{"compound": "Ti-substituted 4H-SiC (P63mc, 6.25% of C atoms replaced, dopant density 3.0×10²¹ cm⁻³)", "system": "periodic array of neutral dopants, site beside 4 Si (quasi-cubic), at the undoped r2SCAN lattice, site symmetry m, no spin-orbit coupling", "method": "TASK on r2SCAN geometries", "remark": "not checked against measurements; the structure may be peculiar to so small a cell", "average energy of the resonant Ti d level in the conduction band (VBM = 0) [eV]": 4.48, "bottom of the Ti d level in the conduction band, measured from the valence band maximum [eV]": 3.03, "Ti d-level top in the CB (relative to VBM) [eV]": 7.90, "fractional occupation of the Ti d level in the conduction band [%]": 0.0, "fraction of the conduction-band Ti d level localized on Ti [%]": 42}